dissociative ionization of gaseous POI2 into POI + I⁺ + 2 e⁻ by electron impact by r²SCAN-D4//ωB97X-D3(BJ) (remark: not checked against measurements) => thermodynamic energy threshold E_thr at 0 K 11.28 eV
gas-phase DEA reaction HfFCl + e⁻ → HfCl + F⁻ by CCSD(T)//ωB97X-D3(BJ) (remark: not checked against measurements; spin-contaminated) => thermodynamic energy threshold E_thr at 0 K 3.45 eV
the gas-phase dissociative ionization e⁻ + AlH3(py) → AlH3 + pyridine⁺ + 2 e⁻, py: pyridine by ωB97M-V//ωB97X-D3(BJ) (remark: not checked against measurements) => thermodynamic energy threshold E_thr at 0 K 10.36 eV
gas-phase DEA channel CH2(SiH3)2 + e⁻ → CH2SiH3⁻ + SiH3, parent molecule: 1,3-disilapropane by B2GP-PLYP-D3(BJ)//ωB97X-D3(BJ) (remark: not checked against measurements) => thermodynamic energy threshold E_thr at 0 K 2.77 eV
electron-impact fragmentation of ClCO gas into the cation CO⁺ and the atomic anion Cl⁻ by PBE0-D3(BJ)//ωB97X-D3(BJ) (remark: not checked against measurements) => thermodynamic energy threshold E_thr at 0 K 11.13 eV
dissociative ionization of gaseous Ru(PF3)3 by electron impact to give Ru(PF3)2 + PF3⁺ + 2 e⁻ by ωB97M-V//ωB97X-D3(BJ) (remark: not checked against measurements; a ground state's spin is unsure) => thermodynamic energy threshold E_thr at 0 K 12.94 eV
the gas-phase dissociative electron attachment e⁻ + IrCl3(OH) → IrCl3 + OH⁻ by PBE0-D3(BJ)//ωB97X-D3(BJ) (remark: not checked against measurements) => thermodynamic energy threshold E_thr at 0 K 0.95 eV
the gas-phase ion-pair formation e⁻ + AsCl2(NHtBu) → AsCl2⁻ + NHtBu⁺ (rearranged) + e⁻ by B2GP-PLYP-D3(BJ)//ωB97X-D3(BJ) (remark: not checked against measurements; a ground state's spin is unsure) => thermodynamic energy threshold E_thr at 0 K 6.07 eV
gas-phase ion-pair formation e⁻ + Ga(OMe) → Ga⁺ + OCH3⁻ + e⁻ by ωB97M-V//ωB97X-D3(BJ) (remark: not checked against measurements) => thermodynamic energy threshold E_thr at 0 K 8.47 eV
the gas-phase ion-pair formation e⁻ + 4-MeC6H4NH2 → C7H7⁺ (SMILES Cc1cc[c]cc1) + NH2⁻ + e⁻, parent molecule: 4-methylaniline by PBE0-D3(BJ)//ωB97X-D3(BJ) (remark: not checked against measurements) => thermodynamic energy threshold E_thr at 0 K 11.98 eV
gas-phase ion-pair formation e⁻ + SiH2(OEt) → SiH(OEt)⁺ + H⁻ + e⁻ by CCSD(T)//ωB97X-D3(BJ) (remark: not checked against measurements) => thermodynamic energy threshold E_thr at 0 K 9.91 eV
gas-phase dissociative electron attachment e⁻ + MoCpCl(CO)2 → MoCp(CO)2⁻ + Cl by PBE0-D3(BJ)//ωB97X-D3(BJ) (remark: not checked against measurements; a ground state's spin is unsure) => thermodynamic energy threshold E_thr at 0 K 2.32 eV
gas-phase DEA reaction InCl2(OH) + e⁻ → InCl(OH)⁻ + Cl by B2GP-PLYP-D3(BJ)//ωB97X-D3(BJ) (remark: not checked against measurements) => thermodynamic energy threshold E_thr at 0 K 0.68 eV
gas-phase dissociative electron attachment e⁻ + Si(allyl)(OMe)3 → Si(OMe)3 + allyl⁻ by ωB97M-V//ωB97X-D3(BJ) (remark: not checked against measurements) => thermodynamic energy threshold E_thr at 0 K 3.04 eV
the gas-phase dissociative electron attachment e⁻ + GeF2Br → GeF2 + Br⁻ by r²SCAN-D4//ωB97X-D3(BJ) (remark: not checked against measurements) => thermodynamic energy threshold E_thr at 0 K -1.97 eV
gas-phase dissociative ionization e⁻ + HfF(NMe2) → HfF + NMe2⁺ + 2 e⁻ by r²SCAN-D4//ωB97X-D3(BJ) (remark: not checked against measurements; a ground state's spin is unsure; the ion is taken intact, though it has a lower isomer) => thermodynamic energy threshold E_thr at 0 K 12.29 eV
electron-impact fragmentation of C2F3Cl gas into the cation CFClCF⁺ and the atomic anion F⁻, parent molecule: chlorotrifluoroethylene by PBE0-D3(BJ)//ωB97X-D3(BJ) (remark: not checked against measurements; a ground state's spin is unsure) => thermodynamic energy threshold E_thr at 0 K 11.66 eV
gas-phase ion-pair formation e⁻ + GaMe2(OSiMe3) → GaMe(OSiMe3)⁺ + CH3⁻ + e⁻ by r²SCAN-D4//ωB97X-D3(BJ) (remark: not checked against measurements) => thermodynamic energy threshold E_thr at 0 K 9.44 eV
ion-pair process e⁻ + GeCl3(NiPr2)(g) → GeCl3⁻(g) + NiPr2⁺(g, rearranged) + e⁻ by r²SCAN-D4//ωB97X-D3(BJ) (remark: not checked against measurements) => thermodynamic energy threshold E_thr at 0 K 4.22 eV
gas-phase DEA reaction SbI3 + e⁻ → SbI2 + I⁻ by CCSD(T)//ωB97X-D3(BJ) (remark: not checked against measurements) => thermodynamic energy threshold E_thr at 0 K -0.96 eV
the gas-phase ion-pair formation e⁻ + PH2(OH) → PH2⁺ + OH⁻ + e⁻ by PBE0-D3(BJ)//ωB97X-D3(BJ) (remark: not checked against measurements) => thermodynamic energy threshold E_thr at 0 K 12.06 eV
the gas-phase dissociative ionization e⁻ + CuF → Cu⁺ + F + 2 e⁻ by ωB97M-V//ωB97X-D3(BJ) (remark: not checked against measurements) => thermodynamic energy threshold E_thr at 0 K 11.91 eV
the gas-phase dissociative ionization e⁻ + GeMe3(NSi2H6) → GeMe2(NSi2H6) + CH3⁺ + 2 e⁻ by PBE0-D3(BJ)//ωB97X-D3(BJ) (remark: not checked against measurements) => thermodynamic energy threshold E_thr at 0 K 13.32 eV
gas-phase ion-pair formation e⁻ + Nb(NtBu)F2 → Nb(NtBu)F⁺ + F⁻ + e⁻ by PBE0-D3(BJ)//ωB97X-D3(BJ) (remark: not checked against measurements) => thermodynamic energy threshold E_thr at 0 K 9.88 eV